Calculated properties

HISS gives interstitial hydrogen near the interface between amorphous SiO$_2$ and amorphous InGaZnO$_4$ in model 2 (depth of 1.5 Å in amorphous SiO$_2$ from interface 1, 1 O neighbor(s) in charge state +1, 1 O neighbor(s) in charge state -1) (remark: one site in one model; one charge is only metastable; includes a wider rearrangement of the stack; the H stays a proton, with its electrons on the stack's own atoms; its depth differs with its charge; the same calculation in HSE06 missed its lab check) a (+1/-1) charge transition level above the VBM of amorphous InGaZnO$_4$ of 4.07 eV.
ωB97M-V/SMD//B3LYP-D4 predicts that the fifth transition state in the aqueous cleavage of the Si-O bond of Si(NH2)3-OSiH3 (a cluster model of silicon oxynitride) by water (3 further explicit waters, in pure water, associative path; at this point: Si-O breaks) has a Wiberg bond index of the Si–O bond to the leaving group of 0.16, an intrinsic atomic orbital (IAO) charge on the Si center of 1.77 e and an IAO-derived partial atomic charge on the O being displaced of -1.04 e.
rev-vdW-DF2 on r2SCAN+rVV10 geometries predicts that one NO molecule in a-SiOCN containing 11 at.% H (Si$_{40}$O$_{40}$N$_{18}$C$_{10}$H$_{14}$ cell) (lowest-energy interstitial site of one cell, centre 2.69 Å from the nearest pristine host atom, shortest contact with the host N···H 2.44 Å) (remark: not checked against measurements; the glass is a bond-switching model; the search can miss sites where the gas takes an electron or reacts) has a solution energy E$_{sol}$ (gas-phase reference, negative = bound) of -0.37 eV.
rev-vdW-DF2//r2SCAN+rVV10 gives pyridine adsorbed on bare Ru(0001) (1.01 nm² cell) (remark: this method missed its lab check on desorption) a non-dissociative adsorption energy (negative if bound) of -2.39 eV.
ωB97X-D3(BJ) gives gaseous Se(SiH3)Cl⁺ (doublet, cation of: chloro(silyl)selenium) an energy of zero-point vibrations of 0.734 eV, a lowest harmonic vibrational frequency of 98 1/cm and a highest harmonic frequency ω$_{max}$ of 2342 1/cm.
transition-state theory on r2SCAN-D4//PBE0-D3(BJ) gives the gas-phase reaction SiEt4 + H2S → SiEt3(SH) + C2H6 (remark: not checked against measurements; the barrier from the reactants' complex may be much higher) a lg(k′/s⁻¹) at 200 °C and 100 Pa coreactant partial pressure, pseudo-first-order of -18.6, a lg(k′/s⁻¹) at 300 °C and 100 Pa coreactant partial pressure, pseudo-first-order of -14.9 and a lg(k′/s⁻¹) at 400 °C and 100 Pa coreactant partial pressure, pseudo-first-order of -12.2.
r2SCAN predicts that diffusion of interstitial P in β-trisilicon tetranitride (path: the lowest for long-range travel along one line, charge +1) (remark: a rival form or path lies close; not checked against measurements) has a ΔP$_{min}$, lowest principal value of the transition-state elastic dipole tensor less the orientational average of the ground-state one (P > 0 for expansion) of -3.3 eV, a ΔP$_2$ (ΔP$_1$ ≤ ΔP$_2$ ≤ ΔP$_3$), principal values of the saddle-point elastic dipole minus the orientation-averaged ground-state dipole, positive = expansive of -2.2 eV and a max. principal value of the migration dipole tensor, transition state minus orientational average of the ground state (> 0 for expansion) of 4.3 eV.
RPBE//r2SCAN+rVV10 gives the reaction Ge2H6(g) → GeH3* + GeH3* (dissociative adsorption) at the two atoms of one dimer (bare Si and bare Si) on otherwise Cl-covered Si(001) with a (2×1) reconstruction (A = 2.36 nm² per surface cell) (remark: not checked against measurements) a pre-reaction adsorption energy, negative when bound of -0.07 eV and an energy change on going from the separated reactants to the product of -1.49 eV.
HSE06 gives an O atom occupying a N lattice site in wurtzite indium mononitride in P6$_3$mc (chemical potentials referenced to the elemental phases) (remark: an unsure finite-size correction; not checked against measurements) a formation energy ΔE$_f$ with the Fermi level at the center of the bandgap of -3.83 eV, a favoured charge state with the Fermi energy at the middle of the band gap of 1 e and a defect formation energy of the +1 charge state for E$_F$ at the valence band edge of -4.17 eV.
r2SCAN+rVV10 on rescaled PBEsol geometries predicts that a (601)-oriented surface of titanium(III) nitride in Fm$\bar{3}$m (stepped surface with (100) terraces, unreconstructed) (remark: not checked against measurements) has an electron work function of 2.90 eV. In the lab, TiN (Fm-3m) shows a work function of 3.74 eV (approximate value).
r2SCAN-D4/SMD//B3LYP-D4 with 12 explicit outer waters gives the aqueous equilibrium [Au(H2O)2]⁺ + C3H2O4²⁻ ⇌ [Au(C3H3O4)(OH)]⁻ + H2O (ligand, in any protonation state: malonate) (remark: the same calculation in ωB97M-V/SMD missed its lab check; the method's mean absolute error on like measurements is 1.9 log units) a lg K for complex formation at 25 °C of 1.5.
HSE06 ΔSCF on r2SCAN geometries gives an O atom (of a hydroxyl; neighbours Zn at 2.03 Å (which has 4 O), In at 2.36 Å (6 O), In at 2.39 Å (6 O); H at 0.969 Å; 0.97 Å from the defect) at interstitial H (charge +1; as a hydroxyl; nearest metals Zn at 2.4 Å, In at 2.7 Å, Ga at 2.8 Å, In at 2.8 Å and Zn at 3.0 Å) in amorphous In-Ga-Zn-O (In:Ga:Zn = 5:1:3) (remark: a learned potential made the glass; without the cell's charged background, about 0.2 eV higher per unit of positive charge) an O 1s BE shift vs. mean O BE of the defect-free film of 1.71 eV.
harmonic transition-state theory on optB88-vdW//rev-vdW-DF2 predicts that the reaction C2H5* → CH3* + CH2* on Si-terminated MnP-type RhSi(011) (axes b < a < c) (remark: the same calculation in rev-vdW-DF2 missed its lab check on barriers) has a log10 k$_{fwd}$ (s⁻¹) at 200 °C of -10.9, a log10 k$_{fwd}$ (s⁻¹) at 300 °C of -6.7, a log10 k$_{fwd}$ (s⁻¹) at 400 °C of -3.8 and a log10 of the reverse rate constant in s⁻¹ at 300 °C, per site at unit coverages of -4.7.
r2SCAN gives a Ga atom (bonded to 4 O; 3.19 Å from the defect) at interstitial H (charge -1; as a hydroxyl; nearest metals Zn at 2.3 Å, Ga at 2.5 Å, Zn at 2.8 Å, Ga at 2.9 Å and Ga at 3.2 Å) in InGaZnO$_4$ (amorphous) (remark: such values missed their lab check; a learned potential made the glass; it may ionize in a larger cell; metals trap two of the electrons, and in HSE06 such forms are almost never as stable as charge +1; includes a lasting rearrangement of the glass) a quadrupole interaction constant C_Q of the ⁷¹Ga nucleus of -14.7 MHz and an EFG asymmetry parameter η of 0.63.
HSE06-D3(BJ)//r2SCAN+rVV10 with a ωB97M-V cluster correction predicts that the reaction B(CH3)3(g) → B(CH3)2* + CH3* (dissociative adsorption) at the two atoms of one dimer (bare Ge and bare Ge) on otherwise H-covered Ge(001)-2×1 (2.56 nm² cell) (remark: not checked against measurements) has a pre-reaction adsorption energy, negative when bound of -0.50 eV and an energy change on going from the separated reactants to the product of -1.47 eV.
HSE06-D3(BJ)//r2SCAN+rVV10 predicts that the etch step (*O)3Si(CH3) + HCl(g) → (*O)2SiCl(CH3) + *OH (HCl breaking the Si-O back bond) on amorphous SiO$_2$ slab with 4.1 Si-bound CH$_3$ groups per nm² of surface (at the silicon atom originally bound to oxygen at 1.62, 1.64 and 1.67 Å and to carbon at 1.85 Å, with the 1.62 Å bond being cleaved, 1.45 nm² slab model) (remark: one patch of a glass that a learned potential made; one site of one small amorphous model) has a calculated band gap of the thin slab before the reaction step, including surface states of 6.96 eV, a pre-reaction highest occupied energy level of the slab with respect to vacuum of -7.94 eV and a slab LUMO energy vs. vacuum before the reaction step of -0.98 eV.